## rhombohedral Cu3Zn2AsO6 in R-3c
HSE06 results
calculated band gap: 2.0 eV

## BaPd5Sb4 in I-4, (130) surface
r2SCAN results
remark: perhaps lowered by a distortion
surface formation energy: 0.6 J m-2